DFT results

crystal & space group & system & functional & remark & specific surface energy [J/m^2] \\
\hline
USiSe & I4/mmm, tetragonal & (100) surface, slab thickness = 7.7 Å & PET-OMat-S (machine-learned potential) & - & 1.13 \\
Pd3InSn2 & Cmcm, orthorhombic & (100) surface, slab thickness = 12.2 Å & PET-OMAD-S (machine-learned potential) & - & 1.12 \\
GaAl2P3 & P31m, trigonal & (10-10) surface, slab thickness = 11.6 Å & r2SCAN & - & 0.87 \\
Pd8SbP2 & C2/m, monoclinic & (100) surface, slab thickness = 7.1 Å & HSEsol & doubtful: it includes the strain energy of another functional's geometry & 1.30 \\
MoP2 & Cmc21 & (100) surface, 4.7 Å film & HISS & doubtful: it includes the strain energy of another functional's geometry & 2.74 \\
LiZrRhSn & F-43m, cubic & (110) surface, slab thickness = 9.0 Å & r2SCAN & - & 1.62 \\
ordered HgSe0.5Te0.5 & I-42d, tetragonal & (110) surface, slab thickness = 6.7 Å & MACE-MPA-0 (machine-learned potential) & - & 0.12 \\
LiCdBO3 & P-1, triclinic & (110) surface, slab thickness = 4.4 Å & PBEsol & - & 0.78 \\